Relaxed structures from a DFT study of gaseous Hf(SiH3)(NMe2)3; name: tris(dimethylamido)(silyl)hafnium

They can include metastable forms and fragments. An ion may have rearranged or come apart. Learned potentials proposed many of the starting structures.

The cation of Hf(SiH3)(NMe2)3 (6 C, 21 H, 1 Hf, 3 N and 1 Si atoms, charge +1, doublet), relaxed in ωB97X-D3(BJ):
32
pbc="F F F"
Hf 0.182 -0.125 -0.022
Si -2.168 0.612 1.272
H -2.381 2.04 1.584
H -3.232 0.049 0.409
H -2.062 -0.168 2.543
C 2.034 -0.978 1.835
N 1.842 0.222 1.02
C 2.864 1.234 1.225
H 2.959 -1.522 1.578
H 2.05 -0.735 2.911
H 1.189 -1.691 1.694
H 2.694 2.095 0.562
H 2.867 1.593 2.269
H 3.867 0.833 1
C 0.802 -3.162 -0.805
N 0.004 -1.945 -0.817
C -1.218 -2.073 -1.608
H 1.73 -3.013 -0.234
H 0.243 -3.998 -0.35
H 1.081 -3.457 -1.831
H -1.872 -2.869 -1.215
H -1.804 -1.135 -1.574
H -1 -2.286 -2.669
C -2.025 1.719 -1.658
N -0.937 1.474 -0.718
C -0.319 2.728 -0.262
H -1.649 2.282 -2.528
H -2.459 0.776 -2.014
H -2.823 2.319 -1.186
H 0.468 2.529 0.486
H -1.06 3.389 0.215
H 0.134 3.263 -1.112

The anion of Hf(SiH3)(NMe2)3 (6 C, 21 H, 1 Hf, 3 N and 1 Si atoms, charge -1, doublet), relaxed in ωB97X-D3(BJ):
32
pbc="F F F"
Hf -0.528 -0.203 0.217
Si -2.019 -0.958 2.354
H -2.395 0.315 3.1
H -3.376 -1.627 2.236
H -1.461 -1.78 3.519
C 1.632 -0.226 2.665
N 1.281 -0.068 1.275
C 2.413 0.394 0.505
H 2.458 -0.96 2.809
H 1.979 0.729 3.126
H 0.766 -0.583 3.241
H 2.137 0.524 -0.558
H 2.806 1.374 0.86
H 3.269 -0.32 0.533
C 0.846 -2.564 -1.486
N -0.202 -1.601 -1.286
C -1.203 -1.617 -2.326
H 1.578 -2.5 -0.665
H 0.464 -3.609 -1.516
H 1.395 -2.4 -2.441
H -1.702 -2.605 -2.428
H -2 -0.88 -2.105
H -0.786 -1.358 -3.326
C -0.503 2.079 -2.001
N -0.779 1.692 -0.645
C -1.125 2.81 0.195
H 0.332 2.815 -2.074
H -0.215 1.2 -2.604
H -1.381 2.549 -2.501
H -1.301 2.473 1.233
H -2.056 3.323 -0.135
H -0.322 3.582 0.23

The neutral form of Hf(SiH3)(NMe2)2 (4 C, 15 H, 1 Hf, 2 N and 1 Si atoms, doublet), relaxed in ωB97X-D3(BJ):
23
pbc="F F F"
Hf -0.2 -0.335 -0.171
Si -1.497 -2.435 -1.429
H -1.645 -3.689 -0.622
H -0.811 -2.865 -2.692
H -2.891 -2.083 -1.858
C 0.134 -1.805 2.324
N 0.43 -0.511 1.733
C 1.115 0.398 2.624
H 1.052 -2.34 2.633
H -0.528 -1.716 3.206
H -0.387 -2.455 1.594
H 2.09 -0.008 2.954
H 0.517 0.612 3.53
H 1.309 1.359 2.119
C -0.433 1.262 -2.554
N 0.102 1.363 -1.208
C 0.722 2.635 -0.913
H -1.223 2.011 -2.747
H 0.352 1.377 -3.326
H -0.893 0.265 -2.715
H 1.573 2.842 -1.589
H 0.004 3.472 -1.012
H 1.106 2.646 0.119

The cation of Hf(SiH3)(NMe2)2 (4 C, 15 H, 1 Hf, 2 N and 1 Si atoms, charge +1, singlet), relaxed in ωB97X-D3(BJ):
23
pbc="F F F"
Hf 0.626 -0.655 -0.447
Si -1.65 -1.987 -1.035
H -2.036 -2.952 0.028
H -1.528 -2.712 -2.333
H -2.711 -0.953 -1.186
C 0.581 -1.912 2.029
N 0.621 -0.543 1.502
C 0.574 0.49 2.527
H 1.438 -2.106 2.695
H -0.358 -2.115 2.569
H 0.629 -2.658 1.205
H 1.436 0.401 3.21
H -0.351 0.401 3.12
H 0.594 1.486 2.066
C -0.145 0.96 -2.617
N 0.434 1.104 -1.277
C 0.644 2.484 -0.862
H -1.154 1.4 -2.674
H 0.502 1.427 -3.377
H -0.254 -0.111 -2.888
H 1.302 3.006 -1.576
H -0.315 3.026 -0.81
H 1.12 2.518 0.129

The anion of Hf(SiH3)(NMe2)2 (4 C, 15 H, 1 Hf, 2 N and 1 Si atoms, charge -1, singlet), relaxed in ωB97X-D3(BJ):
23
pbc="F F F"
Hf -0.193 -0.431 -0.118
Si -1.565 -2.553 -1.308
H -1.874 -3.707 -0.378
H -0.931 -3.276 -2.48
H -2.942 -2.233 -1.858
C 1.365 0.609 2.467
N 0.591 -0.388 1.78
C 0.358 -1.576 2.566
H 0.867 0.961 3.397
H 2.373 0.237 2.756
H 1.514 1.493 1.824
H -0.21 -1.364 3.497
H 1.303 -2.087 2.853
H -0.24 -2.31 1.991
C -1.114 1.412 -2.242
N -0.005 1.209 -1.339
C 1.029 2.199 -1.458
H -1.613 2.393 -2.094
H -0.807 1.349 -3.309
H -1.887 0.635 -2.078
H 1.466 2.233 -2.479
H 0.661 3.224 -1.227
H 1.856 1.974 -0.763
